tetragonal Fe-Ir-Ni compound FeIrNi<sub>6</sub> (P4/mmm); PBEsol+DMFT; highest long-lived on-site d-electron moment in the paramagnetic (PM) phase 2.579 μB; max. instantaneous d moment 2.779 μB
tetragonal Fe-Pt-Al compound Fe<sub>4</sub>PtAl<sub>5</sub> (P4/mmm); PBEsol+DMFT; highest long-lived on-site d-electron moment in the paramagnetic (PM) phase 0.663 μB; max. instantaneous d moment 1.754 μB; QP mass enhancement 1.666